[HSE] Ga2Pt4Ca3 in No. 12, (001) facet, film thickness 16.9 Å (remark: doubtful): density of states N(E) averaged over approximately EF ± 0.2 eV = 0.365 states/eV per atom
[SCAN+rVV10] ordered In0.5Al0.5S in No. 140: density of states N(E) averaged over approximately EF ± 0.2 eV = 0.054 states/eV per atom
[r2SCAN+SOC] GaCoZr4 in No. 124, (101) facet, film thickness 8.3 Å: density of states N(E) averaged over approximately EF ± 0.2 eV = 1.160 states/eV per atom
[GGA-PBEsol] Al2Pt3 in No. 194, (10-11) facet, film thickness 8.8 Å: density of states N(E) averaged over approximately EF ± 0.2 eV = 0.341 states/eV per atom
[HSE] AgNiMg2 in No. 123, (110) facet, film thickness 6.5 Å (remark: doubtful): density of states N(E) averaged over approximately EF ± 0.2 eV = 0.356 states/eV per atom
[r²SCAN] Zn2PdBa in No. 63: density of states N(E) averaged over approximately EF ± 0.2 eV = 0.455 states/eV per atom
[LDA] ordered Mg0.6Zn0.4 in No. 71: density of states N(E) averaged over approximately EF ± 0.2 eV = 0.308 states/eV per atom, Hill-averaged shear modulus GH = 30.91 GPa, Young's modulus (Voigt–Reuss–Hill average) = 78.23 GPa, Poisson's ratio (Voigt–Reuss–Hill average) = 0.266, speed of sound (longitudinal, polycrystalline) = 5.091 km s⁻¹, vt (polycrystal) = 2.877 km s⁻¹
[r2SCAN+D3(BJ)-ATM] Sn4In2PdSr2 in No. 139, (101) facet, film thickness 11.4 Å: density of states N(E) averaged over approximately EF ± 0.2 eV = 0.473 states/eV per atom